Computed values

crystal & case & method & remark & result \\
\hline
bare Mo(110) & intact adsorbed tricarbonyl(2,3-dimethylbutadiene)ruthenium, coverage 0.89 per nm² & r2SCAN on r2SCAN+rVV10 geometries & at best metastable, as a reacted form is lower & work function of the adsorbate-covered surface 3.95 eV \\
α-cristobalite SiO2(101) slab with 4.9 single Si–OH groups per square nanometer of surface & reaction O-SiH(NMe2)2* + OH → O-Si(NMe2)2* + H2O (hydrogen abstraction by a radical; following O-H* + SiH(NMe2)3 → O-SiH(NMe2)2* + HNMe2; the grafted Si is bonded to one O of the surface), simulation box cross-sectional area: 1.63 nm2 & r2SCAN+rVV10 & - & outward dipole moment change Δμ per cell after the reaction step, relative to the surface before it, excluding any gas-phase product -0.04 e Å \\
bare monoclinic HfO2(-111) & one impact of a neutral 50 eV Ar atom, incident along the normal, aimed at a point 0.1 Å from the highest Hf atom, on a line that passes 1.69 Å from O at the top and 0.10 Å from Hf 0.9 Å below the top, slab at 0 K & r2SCAN molecular dynamics & not checked against measurements; the pseudopotentials make the closest collision's repulsion too high; one trajectory, not a mean & outgoing kinetic energy of the scattered argon projectile 21.73 eV; ratio of outgoing to incoming kinetic energy for scattered argon 43.5 %; angle of emergence of the backscattered Ar from the normal 9 °; total scattering angle of reflected Ar with respect to the incident beam direction 171 ° \\
Sc at the (11-21)[1-100] symmetric tilt grain boundary in hcp Ru & substituting for Ru, 4.77 solute atoms per nm² & LAK + Landauer transport & the same calculation in r2SCAN missed its lab check on pure metals' clean boundaries; may not be converged & change in specific resistance relative to the clean grain boundary 0.29 fΩ m²; area-normalized resistance 0.687 fΩ m²; mean electron reflectivity 52.0 %; area-normalised Landauer conductance, G/A 0.7558 ×10¹⁵ S/m² \\
product complex of the gas-phase ligand exchange Al(CH3CH(CH3)O)(CH3)2 + AlCl3 → Al(CH3CH(CH3)O)(CH3)Cl + Al(CH3)Cl2 & S = 0 & PW6B95-D3(BJ)//ωB97X-D3(BJ) & not checked against measurements & H(298 K) − ΣH(free reactants, 298 K) -242.2 kJ/mol \\
Mn at the Σ11 (113)[1-10] STGB in fcc Ir & substitutional at Ir site, 2.72 solute atoms/nm² & LDA + Landauer transport & the same calculation in r2SCAN missed its lab check on pure metals' clean boundaries; what a magnetic solute adds depends strongly on the functional; may not be converged & RA_↑ 0.624 fΩ m²; AR_↓ 0.793 fΩ m² \\
an O vacancy with added N near the interface of amorphous HfO2 on amorphous In3GaZn2O8 & 0.5 Å into the amorphous In3GaZn2O8 from interface 1 & TASK & one site in one model; a metastable level in HSE06; the glass itself may hold the carrier; includes a wider rearrangement of the stack; the same calculation in HSE06 missed its lab check & thermodynamic charge-state transition energy (+3/+2) measured from the valence band top of amorphous In3GaZn2O8 1.53 eV; thermodynamic charge-state transition energy (+2/+1) measured from the valence band top of amorphous In3GaZn2O8 0.71 eV \\
clean Si(100)-p(2×2) with buckled dimers & etch step CH3F(g) → CH3 (on 1 Si) + F (on 1 Si) (CH3F breaking its C-F bond), periodic surface cell, 1.18 nm² in area & r2SCAN+rVV10 & - & ΔZPE of activation from the adsorbed state -0.05 eV; change in zero-point energy from the separated reactants to the transition state 0.00 eV; ΔZPE_ads (before reaction) 0.05 eV; ΔE_ZPE for the reaction, from isolated reactants to product 0.00 eV \\
an isolated pair of neutral Be and F atoms & lowest electronic state found, relative to the separate atoms & scalar-relativistic MP2 & not checked against measurements & V(r = 0.6 Å) 69.75 eV; V(r = 0.7 Å) 35.71 eV; V(r = 0.8 Å) 16.05 eV; V(r = 0.9 Å) 5.012 eV; V(r = 1 Å) -1.039 eV; V(r = 1.1 Å) -4.226 eV \\
monoclinic gallium oxide & Au replacing Ga (Au_Ga), octahedral Ga position, defect charge +2, N_defect = 1 x 10^20 cm^-3, carrier scattering of phonons omitted & PBEsol (partly with r2SCAN force constants) + T-matrix and Boltzmann transport & the same calculation in r2SCAN missed its lab check on dopants that give free carriers; the defect's scattering is probably a little low & average defect scattering rate of 1.5 THz phonons from the force-constant difference alone 1.6 ns⁻¹; average defect scattering rate of 2 THz phonons from the force-constant difference alone 7.1 ns⁻¹; average defect scattering rate of 3 THz phonons from the force-constant difference alone 29 ns⁻¹; average defect scattering rate of 4 THz phonons from the force-constant difference alone 49 ns⁻¹; average defect scattering rate of 6 THz phonons from the force-constant difference alone 79 ns⁻¹ \\
gaseous WCl5(NCO) & name: pentachloro(isocyanato)tungsten & ωB97M-V//ωB97X-D3(BJ) & - & proportion of W 5d character in the extra electron's orbital in the optimised anion structure 62 %; proportion of Cl 3p character in the extra electron's orbital in the optimised anion structure 34 %; root-mean-square (RMS) radius of the orbital occupied by the extra electron in the geometry-optimized anion 1.8 Å \\
InGaZnO4 (amorphous) & In atom (bonded to 6 O; 3.02 Å from the defect) at interstitial H (charge -1; as H on metal; nearest metals Ga at 1.6 Å, Zn at 2.0 Å, Ga at 2.8 Å, In at 3.0 Å and Ga at 3.3 Å) & LAK on r2SCAN geometries & such values missed their lab check, which had only other elements; a learned potential made the glass; usually not the lowest form at this charge; includes a lasting rearrangement of the glass & quadrupole coupling constant C_Q of ¹¹⁵In -208 MHz \\